* Ca2Pt2Cd in Immm: r2SCAN + SOC + Boltzmann transport (remark: the same calculation in r2SCAN missed its lab check) ρa(373 K), phonon-limited 12.1 μΩ-cm, electrical resistivity due to phonon scattering at 373 K, current along b 17.6 μΩ-cm, ρc(373 K), phonon-limited 19.0 μΩ-cm, orientationally averaged phonon-limited resistivity at 373 K 15.6 μΩ-cm
* Nb5B6 in Cmmm, no. 65, a < b setting: RPBE + Boltzmann transport (remark: the same calculation in r2SCAN missed its lab check) ρa(373 K), phonon-limited 15.7 μΩ-cm, electrical resistivity due to phonon scattering at 373 K, current along b 17.5 μΩ-cm, ρc(373 K), phonon-limited 19.9 μΩ-cm, orientationally averaged phonon-limited resistivity at 373 K 17.5 μΩ-cm
* LaCu2Si2 in I4/mmm, no. 139: PBEsol + Boltzmann transport (remark: the same calculation in r2SCAN missed its lab check) ρa(373 K), phonon-limited 15.7 μΩ-cm, ρc(373 K), phonon-limited 15.0 μΩ-cm, orientationally averaged phonon-limited resistivity at 373 K 15.4 μΩ-cm
* LuCu2 in Imma, no. 74: PBEsol + Boltzmann transport (remark: the same calculation in r2SCAN missed its lab check) ρa(373 K), phonon-limited 15.6 μΩ-cm, electrical resistivity due to phonon scattering at 373 K, current along b 24.3 μΩ-cm, ρc(373 K), phonon-limited 31.2 μΩ-cm, orientationally averaged phonon-limited resistivity at 373 K 21.9 μΩ-cm